Computed values

Formula  Case  Theory  Remark  Nuclear quadrupole coupling constant C_Q of ¹⁷O [MHz]  EFG asymmetry parameter η
low-density amorphous structure of InGaZnO$_4$ at 5.24 grams per cubic centimetre  O atom (bonded to 1 In, 1 Ga and 1 Zn; 2.56 Å from the defect) at an O vacancy holding one H (charge -1; as H on metal; the missing O was bonded to 1 In, 1 Ga and 1 Zn; nearest metals Zn at 1.5 Å, Ga at 1.9 Å, In at 2.2 Å, Zn at 2.7 Å and In at 3.1 Å)  r²SCAN  such values missed their lab check; a learned potential made the glass; metals trap two of the electrons, and in HSE06 such forms are almost never as stable as charge +1  5.37  0.41